Calculated properties

* B1 F1 O1 (#26): r²SCAN+D4 energy of formation -2.72 eV/atom; vs experimental value: B3O3F3 (phase not stated): formation enthalpy -2454 kJ/mol, or -2.826 eV/atom (298.15 K, solution calorimetry)
* Cu2 O7 P2 (#44): r²SCAN energy of formation -1.77 eV/atom
* Mo3 Ni2 O8 (#186): r²SCAN+U energy of formation -1.67 eV/atom
* Gd1 O3 Y1 (#156): r²SCAN energy of formation -3.75 eV/atom
* Hf1 O3 Yb1 (#161): r²SCAN energy of formation -3.59 eV/atom
* Bi6 Li1 Mn6 (#189): GGA-PBE energy of formation 0.19 eV/atom
* Ir1 Na2 O4 (#55): r²SCAN energy of formation -1.28 eV/atom
* Tl2TiF6 (Fm-3m): r²SCAN+rVV10 energy of formation -2.99 eV/atom
* Ca1 Cl2 (#164): vdW-DF3-opt2 energy of formation -2.62 eV/atom; vs experimental value: Ca1 Cl2 (hydrophilite, Pnnm): formation enthalpy -795 kJ/mol (298 K)
* OsGaAl2 (P42/mnm), no spin: GGA-PBE energy of formation -0.38 eV/atom
* Be1 F7 Mg1 Sc1 (#146): HSE energy of formation -3.75 eV/atom
* B1 P2 Rb3 (#15): r²SCAN+rVV10 energy of formation -0.48 eV/atom
* Li1 Lu1 Pt2 (#225): GGA-PBE energy of formation -0.92 eV/atom
* Lu1 Sb1 Se3 (#62): r²SCAN+rVV10 energy of formation -1.14 eV/atom
* defect chalcopyrite ZnGa2Se4 (I-4): r²SCAN+D3 energy of formation -0.77 eV/atom
* Au4 Mg5 Sc1 (#31): r²SCAN energy of formation -0.59 eV/atom
* H1 Lu1 Te1 (#187): GGA-PBE energy of formation -1.02 eV/atom
* N4 O3 S4 (#42): r²SCAN+D4 energy of formation 0.21 eV/atom
* Br1 Te2 (#8): r²SCAN+rVV10 energy of formation -0.16 eV/atom; vs experimental value: Br1 Te2 (phase not stated): formation enthalpy -48.22 kJ/mol (298.15 K, e.m.f.)
* Ca3 P4 Si2 (#14): r²SCAN energy of formation -1.04 eV/atom
* Hg2BF4 (P-3m1): r²SCAN energy of formation -2.17 eV/atom
* Mn1 Pt2 Sn2 Ta1 (#122): GGA-PBE energy of formation -0.39 eV/atom
* Cr1 Ge1 Ti1 (#189): r²SCAN energy of formation -0.44 eV/atom
* Cu2 Mo1 O5 (#8): r²SCAN energy of formation -1.29 eV/atom